Al5NbTi2 in Pmm2, No. 25, neutral aluminum vacancy defect (v_Al) (site 3 of 5), biaxial ε∥ = -3% on (100) ≡ {100}_tet, 32 atoms/cell | DFT-PBE | mean density of states in a window of roughly ±0.4 eV centred on EF: 0.596 states/eV per atom
AlCo3Fe2 in P-3m1, No. 164 | DFT-PBE | mean density of states in a window of roughly ±0.4 eV centred on EF: 0.478 states/eV per atom | spin polarization ratio near the Fermi energy: -19.61 % | highest spin moment of any atom: 2.762 μB
HfO6RuSr2 in I4/m, No. 87 | DFT-PBE (remark: doubtful: the average over energy may be far from the value at the Fermi level itself, and can even change the other way) | mean density of states in a window of roughly ±0.4 eV centred on EF: 0.283 states/eV per atom | spin polarization ratio near the Fermi energy: -70.69 %
Mo3S4Se4Ta in P3m1, No. 156, substitutional arsenic on the selenium site (As_Se) (site 2 of 4), 8.33% As substitution | DFT (LDA) (remark: doubtful: the average over energy may be far from the value at the Fermi level itself, and can even change the other way) | mean density of states in a window of roughly ±0.4 eV centred on EF: 0.314 states/eV per atom